CMo2Pt (space group P-3m1), substitutional B impurity at the C site, substituted fraction x = 1/9; SOGGA (remark: doubtful: it includes the strain energy of another functional's geometry); substitution energy E_sub -0.10 eV
F2Ra2Te (space group I4/mmm); PET-MAD-S 1.6 (machine-learned potential); isotropic shear modulus μ (Hill approximation) 11.50 GPa; Young's modulus E in the Hill approximation 29.98 GPa; elastic constant C11 56.51 GPa; elastic constant C12 8.02 GPa; elastic constant C13 15.19 GPa; elastic constant C33 39.57 GPa
GeSc7SnTe2 (space group Cm); r2SCAN; crystallographic density Dx 4.921 g/cc; mean distance to the closest neighbouring atom 2.854 Å; a-axis length 16.60 Å; cell parameter along the b axis 4.095 Å; c-axis lattice parameter 8.973 Å; β (conventional cell) 122.6 degrees
BiSbSc2Ti2 (space group I4mm); WC; DOS near EF (about ±0.4 eV) 1.147 states/eV per atom